Q: What does GGA-PBEsol give for a (110)-oriented surface of Sr2MgBi2 (Cmc2_1, orthorhombic) (18.8 Å film)?
A: The ionization energy is 3.00 eV.

Q: What does HSE06 hybrid DFT give for Mg2Hg2ZnCd3S8 (Pm, monoclinic)?
A: The energy of mixing from MgHgZn2S4 and MgHgCd2S4 in the R3m structure is 2.007 meV/atom.

Task: estimate the DFT-LDA result for the (110) surface of Ni2AgAl3 (P4/mmm) (8.1 Å film).
Answer: work function 4.65 eV

Q: What does r2SCAN meta-GGA give for a neutral S vacancy (site 3 of 7) in Mo4S7Te (P3m1) (36-atom cell, from the pure elements) (remark: doubtful: it includes the strain energy of another functional's geometry)?
A: The defect formation energy is 3.14 eV.

Task: estimate the r2SCAN+D3(BJ) result for a neutral bismuth-on-strontium antisite in SrBi2ZrO6 (R3, rhombohedral) (40-atom cell, from the pure elements).
Answer: defect formation energy 5.61 eV

Task: estimate the HSE06 hybrid DFT result for sulfur incorporated on the nitrogen sublattice (site 6 of 7) in In4Ga3N7 (Cm, monoclinic) (1 in 21).
Answer: calculated widest gap near the Fermi level 0.703 eV and calculated gap between filled and empty levels 0.000 eV

Task: estimate the HISS result for the (11-20) surface of CdZn3Se2Te2 (P3m1) (10.5 Å film).
Answer: electron affinity 3.51 eV

Q: What does GGA-PBEsol give for the (010) surface of Sr2IrGe (Amm2) (11.8 Å film)?
A: The surface energy is 0.83 J/m2.